Simulation summary

Q: What does r2SCAN+rVV10 give for the ligand transfer O* + MoF6 → O-MoF5* + F*, which hands F to a top Hf atom (originally bonded to 5 O) on clean amorphous HfO$_2$ surface (lateral cell area of 1.19 nm²) (remark: one patch of a glass that a learned potential made; the saddle may be that of another motion)?
A: The F-Hf separation at the saddle point (bond formed in the reaction) is 1.94 Å, the Mo-O separation at the saddle point (bond formed in the reaction) is 1.79 Å, the molybdenum-fluorine distance in the transition-state geometry, for the bond that breaks is 2.83 Å and the lower bound on the imaginary-mode wavenumber of the transition state is 32 cm-1.